Computed values

Q: What does r²SCAN give for Sn at the Hf position next to Sr at the Hf position in monoclinic hafnia [P2_1/c, No. 14] (remark: the host may rearrange around Sn_Hf–Sr_Hf(0))?
A: The metastable (0/-1) CTL above the VBM is 0.34 eV.

Task: estimate the r²SCAN result for a H interstitial defect in θ-aluminum oxide.
Answer: metastable (+1/0) CTL above the VBM 4.41 eV and metastable (0/-1) CTL above the VBM 2.51 eV

Q: What does HSE give for La at the Zr position next to N at the O position in tetragonal ZrSiO4 (zirconium silicate) [I4_1/amd, No. 141]?
A: The metastable (+2/+1) CTL above the VBM is 1.20 eV and the metastable (+2/+1) CTL below the CBM is 5.26 eV.

Q: What does HSE give for F at the O position next to Sr at the Zr position in monoclinic zirconium dioxide (remark: the host may rearrange around F_O–Sr_Zr(+1))?
A: The metastable (+1/0) CTL above the VBM is 1.30 eV and the metastable (+1/0) CTL below the CBM is 3.91 eV.

Q: What does r²SCAN give for In at the Ga position next to a H interstitial defect in GaN (gallium nitride)?
A: The metastable (0/-1) CTL above the VBM is 1.59 eV.

Task: estimate the HSE result for La at the Hf position next to Mg at the Hf position in monoclinic HfZrO4 (HZO) [Pc, No. 7] (an ordered alloy).
Answer: metastable (-1/-2) CTL above the VBM 1.99 eV, metastable (-1/-2) CTL below the CBM 3.59 eV, metastable (-2/-3) CTL above the VBM 1.44 eV and metastable (-2/-3) CTL below the CBM 4.14 eV

Task: estimate the HSE result for Ge on La's site next to a vacancy of O in hexagonal La2O3 [P-3m1].
Answer: metastable (0/-1) CTL above the VBM 3.88 eV, metastable (0/-1) CTL below the CBM 1.42 eV, metastable (-1/-2) CTL above the VBM 4.42 eV, metastable (-1/-2) CTL below the CBM 0.89 eV, metastable (-2/-3) CTL above the VBM 4.17 eV and metastable (-2/-3) CTL below the CBM 1.14 eV

Q: What does HSE give for Cl at the O position next to N at the O position in beta-gallium(III) oxide (remark: Cl_O–N_O(+4) may not be converged)?
A: The metastable (+4/+3) CTL above the VBM is 1.09 eV and the metastable (+4/+3) CTL below the CBM is 3.10 eV.